Calculated properties

monoclinic Al3As3GaIn2P3 (space group Cm) by r2SCAN meta-GGA (remark: doubtful: it includes the strain energy of another functional's geometry) => energy of mixing ΔE_mix (reference states: GaAlPAs and InAlPAs, both in space group R3m) -1.948 meV per atom